| crystal | case | method | remark | result |
|---|---|---|---|---|
| β-Si$_3$N$_4$(0001) with 6.0 NH$_2$/nm² and 6.0 NH/nm² | band of the rock of CH3 bonded to O (4 modes per cell) at the reacting site after the step N-H* + Si(nPr)(OMe)3 → N-Si(nPr)(OMe)2* + MeOH, 1.5 nm² cell | r2SCAN+rVV10 | such values missed their lab check in r2SCAN+rVV10; the product may have lower forms | harmonic wavenumber of the band's lowest mode 1175 cm-1; harmonic wavenumber of the band's highest mode 1202 cm-1 |
| initially bare W(110), then modified (added Cl: 4.7 per nm²) | recoil ejection of WCl2 from the surface, kick along the outward normal to the group WCl2 as a whole with ligands that it shared with its neighbours, which has 10 W-W and 4 Cl-W bonds to the surface and whose W lies 1.83 Å below the highest atom, 0.85 nm² cell at 0 K | r²SCAN | - | mean length of its W-W bonds to the surface (before the kick) 2.93 Å; mean length of its Cl-W bonds to the surface (before the kick) 2.52 Å; mean W-Cl bond length within the group (before the kick) 2.62 Å; total Bader charge of the group (before the kick) -0.95 e; Bader charge of the kicked W (before the kick) 0.23 e; mean Bader charge of the W bonded to it (before the kick) 0.11 e |
| a shorted capacitor of wurtzite Al0.67Sc0.33N (0001) between Mo(110) electrodes | 8 cation planes thick, ordered alloy with zigzag chains of the rarer cation, bcc Mo strained to fit the film, abrupt single-domain model, with W in place of the metal of the electrode's first plane at its top interface, polarized away from the top interface, planes counted from the interface that the polarization points away from | r2SCAN+rVV10 | not checked against measurements | mean cation Bader charge in cation plane 1 2.18 e; mean cation Bader charge in cation plane 2 2.22 e; mean cation Bader charge in cation plane 3 2.22 e; mean cation Bader charge in cation plane 4 2.22 e; mean cation Bader charge in cation plane 5 2.22 e; mean cation Bader charge in cation plane 6 2.22 e |
| amorphous indium-zinc oxide (2:1 In:Zn) | In atom (bonded to 6 O at 2.09 to 2.40 Å), defect-free, quenched sample 5 | HSE06 on r2SCAN geometries | such values missed their lab check, which had only other elements; a learned potential made the glass | quadrupole coupling C_Q of ¹¹⁵In 175 MHz |